Ni$_{6}$In$_{2}$BiSb [P2], neutral vacant nickel site ($\mathrm{Va_{Ni}}$) (next to 2 Bi, 3 In, 5 Ni and 1 Sb), 30-atom simulation cell, with respect to the elemental phases | DFT-r2SCAN (remark: doubtful: it includes the strain energy of another functional's geometry) | energy of formation: 0.41 eV
OsAl$_{2}$ [I4/mmm], neutral vacant aluminum site ($\mathrm{Va_{Al}}$), -1.6% biaxial (001) strain, 27-atom supercell, Os-rich conditions | MACE-MPA-0+D3(BJ) (machine-learned potential) | energy of formation: 1.64 eV
α-Ga$_{2}$O$_{3}$ [R$\bar{3}$c], neutral vacant gallium site ($\mathrm{Va_{Ga}}$), Ga-rich case, periodic cell with 40 atoms | PET-OMat-S (machine-learned potential) | energy of formation: 8.56 eV
ordered Sn$_{0.25}$Ge$_{0.125}$Si$_{0.625}$ [Amm2], neutral vacant tin site ($\mathrm{Va_{Sn}}$) (next to 4 Si), 32-atom simulation cell, with respect to the elemental phases | DFT-PBEsol (remark: doubtful: the cell, or its vacuum, may be too small for this result) | energy of formation: 2.48 eV
Sc$_{5}$AlN$_{6}$ [P2/m], neutral vacant scandium site ($\mathrm{Va_{Sc}}$) (site 2 of 3), 24-atom simulation cell, with respect to the elemental phases | SCAN (remark: doubtful: it includes the strain energy of another functional's geometry) | energy of formation: 10.29 eV
Ga$_{4}$Te$_{2}$SeS [P3m1], neutral sulfur antisite on the tellurium site ($\mathrm{S_{Te}}$) (site 2 of 2), 32-atom simulation cell, with respect to the elemental phases | PBEsol+D3(BJ) (remark: doubtful: it includes the strain energy of another functional's geometry) | energy of formation: -0.99 eV
RuCuAl$_{4}$ [I422], neutral copper antisite on the ruthenium site ($\mathrm{Cu_{Ru}}$), 24-atom simulation cell, with respect to the elemental phases | vdW-DF-cx (remark: doubtful: it includes the strain energy of another functional's geometry) | energy of formation: 1.10 eV
KLaTi$_{2}$O$_{6}$ [P4/mmm], neutral vacant lanthanum site ($\mathrm{Va_{La}}$), 40-atom simulation cell, with respect to the elemental phases | DFT-r2SCAN (remark: doubtful: it includes the strain energy of another functional's geometry) | energy of formation: 13.94 eV
pyrite-type NiS$_{2}$, neutral nickel antisite on the sulfur site ($\mathrm{Ni_{S}}$), Ni-rich case, periodic cell with 24 atoms | PET-OMat-S (machine-learned potential) | energy of formation: 0.73 eV
NbW$_{2}$Mo$_{2}$C$_{5}$ [P3m1], neutral vacant tungsten site ($\mathrm{Va_{W}}$) (site 2 of 2), 40-atom simulation cell, with respect to the elemental phases | DFT-r2SCAN | energy of formation: 5.93 eV
wurtzite BP [P6$_{3}$mc], neutral boron antisite on the phosphorus site ($\mathrm{B_{P}}$), P-rich case, periodic cell with 36 atoms | PBE+D3 (remark: doubtful: it includes the strain energy of another functional's geometry) | energy of formation: 4.30 eV
ordered Zr$_{0.5}$Ti$_{0.5}$N [P4/mmm], neutral vacant titanium site ($\mathrm{Va_{Ti}}$), 32-atom simulation cell, with respect to the elemental phases | DFT-PBE | energy of formation: 2.54 eV
ZrSnS$_{4}$ [P$\bar{3}$m1], neutral interstitial zirconium ($\mathrm{Zr_{i}}$), 24-atom simulation cell, with respect to the elemental phases | DFT-PBEsol (remark: doubtful: it includes the strain energy of another functional's geometry) | energy of formation: -2.37 eV
Si2N2O [Cmc21], neutral Si vacancy, 30-atom cell, from the pure elements | MACE-MPA-0 (machine-learned potential) | energy of formation: 12.15 eV
ordered Ge$_{0.375}$Si$_{0.625}$ [P3m1], neutral vacant germanium site ($\mathrm{Va_{Ge}}$) (site 2 of 3), Si-rich case, periodic cell with 32 atoms | revPBE (remark: doubtful: it includes the strain energy of another functional's geometry) | energy of formation: 3.02 eV
RuMo$_{3}$Si$_{8}$ [Cmmm], neutral vacant silicon site ($\mathrm{Va_{Si}}$) (next to 3 Mo, 1 Ru and 4 Si), 24-atom simulation cell, with respect to the elemental phases | MACE-MPA-0 (machine-learned potential) | energy of formation: 1.53 eV